When monoclinic ZnGePAs (Cm) is calculated with SG4, the density of states within about 0.4 eV of the Fermi level is 0.100 states/eV per atom.
When monoclinic ordered TaSe0.75S1.25 (Cm) is calculated with HSE06+D3(BJ), the density of states within about 0.4 eV of the Fermi level is 0.351 states/eV per atom.
We ran HSE06 on orthorhombic Al3Rh3Ni2PdZn3 (Imm2) and found that its density of states within about 0.4 eV of the Fermi level is 0.245 states/eV per atom.
We ran GAM on orthorhombic Ti5Si (Cmmm) and found that its density of states within about 0.4 eV of the Fermi level is 1.372 states/eV per atom.
We ran AM05 on La2Co3AgSi4 (C222) and found that its density of states within about 0.4 eV of the Fermi level is 0.773 states/eV per atom, its spin polarisation near the Fermi level is -6.07 % and its largest spin moment on one atom is 0.784 μB.
When Sc3Ti3Ru2Al4 (I4/mmm) (+6.75% shear strain between [100] and [001]) is calculated with AM05, the density of states within about 0.4 eV of the Fermi level is 0.784 states/eV per atom.
We ran BEEF-vdW on trigonal TaTiN2 (P31m) and found that its density of states within about 0.4 eV of the Fermi level is 0.416 states/eV per atom.
We ran r²SCAN on Ag2Cu2BiSb (P-4m2) and found that its density of states within about 0.4 eV of the Fermi level is 0.358 states/eV per atom, its highest zone-centre vibration of the computed cell is 177.7 cm⁻¹ and its energy of mixing from AgCuSb and AgCuBi in the F-43m structure is -0.136 meV/atom.
We ran LDA on monoclinic FePO (P21/c) and found that its density of states within about 0.4 eV of the Fermi level is 0.845 states/eV per atom, its spin polarisation near the Fermi level is -90.55 % and its largest spin moment on one atom is 1.029 μB.
We ran vdW-DF-C09 on Hf2TiTe3H6 (Cm) and found that its density of states within about 0.4 eV of the Fermi level is 0.191 states/eV per atom.
When cubic V4SnTe8 (F-43m) is calculated with r²SCAN, the density of states within about 0.4 eV of the Fermi level is 0.450 states/eV per atom, the spin polarisation near the Fermi level is 83.98 % and the largest spin moment on one atom is 2.151 μB.
When orthorhombic PdPt5Ge3 (Amm2) is calculated with PBEsol, the density of states within about 0.4 eV of the Fermi level is 0.231 states/eV per atom, the shear modulus (Hill average) is 41.11 GPa, the Young's modulus (Hill average) is 115.7 GPa, the highest zone-centre vibration of the computed cell is 252.3 cm⁻¹, the Poisson's ratio (Hill average) is 0.407 and the longitudinal speed of sound in a polycrystal is 4.070 km/s.
When monoclinic NbSn2PtTe8 (P2/m) is calculated with LDA+SOC, the density of states within about 0.4 eV of the Fermi level is 0.578 states/eV per atom.
When trigonal ordered Hf1.5Zr0.5S (P-3m1) is calculated with LDA, the density of states within about 0.4 eV of the Fermi level is 0.366 states/eV per atom.
When orthorhombic Co2RhNi3Zn6 (Immm) is calculated with PBEsol, the density of states within about 0.4 eV of the Fermi level is 0.725 states/eV per atom.
We ran HSE12 on tetragonal W2Mo2GeSi7 (P4mm) and found that its density of states within about 0.4 eV of the Fermi level is 0.048 states/eV per atom.